DFT results

Compound & Space group & Theory & Result & experiment \\
\hline
Po & Pm-3m & r2SCAN+rVV10 & reflectance at 450 nm 98 %; reflectance at 550 nm 98 %; reflectance at 633 nm 98 %; reflectance at 650 nm 98 % & - \\
Cs2TaBr2Cl4 & I4/mmm & r2SCAN+rVV10 shifted to the HSE06 gap & refractive index for 589 nm light polarised normal to the c axis 1.78; index of refraction for c-polarized light (589 nm) 1.73 & - \\
orthorhombic K4RaH6 & Cmcm & r2SCAN meta-GGA & hole effective mass along the a axis 1.5 m_0; c-axis hole mass mh,c 3.6 m_0; hole eff. mass (b direction) 12 m_0 & - \\
epsilon-Fe2N & P-31m & r2SCAN meta-GGA & μ_0M_s 0.73 T; spin polarisation at the Fermi level -7 % & Fe2N (ζ, Pbcn): saturation moment per atom 0.033 μB (0 K) \\
rhombohedral YCd2NpO6 & R3 & r2SCAN+U & number of 4d electrons per yttrium atom in filled states 1.2; mean energy of the filled yttrium 4d states measured from the valence band edge -3.58 eV; number of 4d electrons per cadmium atom in filled states 9.9; mean energy of the filled cadmium 4d states measured from the valence band edge -7.49 eV; number of 6d electrons per neptunium atom in filled states 1.6; mean energy of the filled neptunium 6d states measured from the valence band edge -4.06 eV & - \\
Sc5HfN6 & C2/m & r2SCAN meta-GGA & V/N 11.4 A^3/atom & - \\
tetragonal AcOAt & P4/nmm & r2SCAN + SOC & electronic band gap at the r2SCAN+SOC level 2.97 eV & - \\
Zr5Ge2As & I4/mcm & r2SCAN meta-GGA & ε″ (interband, 0.5 eV) 79; ε″ (interband, 0.75 eV) 34; ε″ (interband, 1 eV) 24; ε″ (interband, 1.25 eV) 23; ε″ (interband, 1.5 eV) 20; ε″ (interband, 2 eV) 15 & - \\